Simulation summary

Task: estimate the DFT (r2SCAN) result for an O atom (bonded to 2 In and 2 Zn at 1.98 to 2.34 Å) in amorphous indium-zinc oxide (2:1 In:Zn) (no defects, quench #2) (remark: such values missed their lab check; a learned potential made the glass).
Answer: C_Q(¹⁷O) -2.55 MHz and asymmetry ηQ of the quadrupole coupling tensor 0.08

Q: What does r2SCAN with semicore states give for an O atom (bonded to 1 In, 1 Ga and 2 Zn at 1.92 to 2.25 Å) in amorphous InGaZnO4 of low density (5.24 g/cm³) (defect-free, quenched sample 2) (remark: such values missed their lab check; a learned potential made the glass)?
A: The C_Q(¹⁷O) is 1.69 MHz.